DFT results

| compound | case | functional | remark | total energy minus that of 0.375 rutile TiO2 and 0.625 rutile GeO2 combined [meV per formula unit] |
|---|---|---|---|---|
| rutile TiO2 with 5 Ge for Ti in 8 formula units | one quasi-random cell, stress-free | LDA | not checked against measurements | 71.3 |